r2SCAN predicts that P on Si's site next to interstitial O in α-quartz SiO2 (P3221) (charge -1) (remark: such values missed their lab check; the frozen core may make Si's shifts 10 to 20% too large) has a Si 2p XPS binding energy shift from the pristine host (initial-state approximation, one atom 2.1 Å away from the defect center) of -1.21 eV, a Si 2p XPS binding energy shift from the pristine host (initial-state approximation, one atom 2.9 Å away from the defect center) of -0.99 eV, a Si 2p XPS binding energy shift from the pristine host (initial-state approximation, one atom 3.5 Å away from the defect center) of -0.60 eV, an initial-state Si 2p core-level binding-energy shift relative to the perfect crystal (single atom 3.6 Å from the defect center, lower value of the 2 inequivalent sites at that distance) of -0.98 eV, a Si 2p BE(defective) − BE(pristine), initial state only, single atom, higher-valued of 2 kinds of site at 3.6 Å from the defect centre of -0.43 eV and a Si 2p XPS binding energy shift from the pristine host (initial-state approximation, one atom 4.6 Å away from the defect center) of -1.07 eV.
r2SCAN predicts that Bi on Si's site next to interstitial N in diamond cubic Si (Fd-3m) (charge 0) (remark: such values missed their lab check; one k-point can split like atoms by about 0.3 eV; the frozen core may make Si's shifts 10 to 20% too large) has a Si 2p XPS binding energy shift from the pristine host (initial-state approximation, one atom 4.4 Å away from the defect center) of -0.06 eV, a Si 2p XPS binding energy shift from the pristine host (initial-state approximation, one atom 4.5 Å away from the defect center) of -0.15 eV, an initial-state Si 2p core-level binding-energy shift relative to the perfect crystal, averaged over 2 atoms 4.7 Å from the defect center of -0.23 eV and a Si 2p XPS binding energy shift from the pristine host (initial-state approximation, one atom 5.5 Å away from the defect center) of 0.02 eV.
r2SCAN gives the O_N-V_Si associate in β-silicon nitride (charge -3, on the N site with 3 Si at 1.73 Å) (remark: such values missed their lab check; the frozen core may make Si's shifts 10 to 20% too large) an initial-state Si 2p core-level binding-energy shift relative to the perfect crystal (single atom 2.2 Å from the defect center, lower value of the 2 inequivalent sites at that distance) of -1.07 eV, a Si 2p BE(defective) − BE(pristine), initial state only, single atom, higher-valued of 2 kinds of site at 2.2 Å from the defect centre of -1.01 eV, an initial-state Si 2p core-level binding-energy shift relative to the perfect crystal, averaged over 2 atoms 3.0 Å from the defect center of -2.40 eV, a Si 2p XPS binding energy shift from the pristine host (initial-state approximation, one atom 3.4 Å away from the defect center) of -2.29 eV and an initial-state Si 2p core-level binding-energy shift relative to the perfect crystal, averaged over 2 atoms 3.7 Å from the defect center of -2.35 eV.
r2SCAN gives V_Si in sinoite (disilicon dinitride oxide) (charge 0) (remark: such values missed their lab check; the frozen core may make Si's shifts 10 to 20% too large) a Si 2p XPS binding energy shift from the pristine host (initial-state approximation, one atom 3.8 Å away from the defect center) of -1.53 eV.
r2SCAN predicts that N on Si's site in zinc-blende SiGe (F-43m) (an ordered alloy, charge -1) (remark: such values missed their lab check; metastable, as the same atoms form a lower defect; one k-point can split like atoms by about 0.3 eV; the frozen core may make Si's shifts 10 to 20% too large) has an initial-state Si 2p core-level binding-energy shift relative to the perfect crystal, averaged over 3 atoms 3.3 Å from the defect center of -0.33 eV, an initial-state Si 2p core-level binding-energy shift relative to the perfect crystal, averaged over 6 atoms 3.9 Å from the defect center of -0.12 eV and an initial-state Si 2p core-level binding-energy shift relative to the perfect crystal, averaged over 3 atoms 4.6 Å from the defect center of -0.49 eV.
r2SCAN gives Ru_Si in 4H-silicon carbide (4H polytype, charge 0, on the Si site with 4 C at 1.89 to 1.90 Å) (remark: such values missed their lab check; the frozen core may make Si's shifts 10 to 20% too large) an initial-state Si 2p core-level binding-energy shift relative to the perfect crystal, averaged over 11 atoms 3.1 Å from the defect center of -0.06 eV.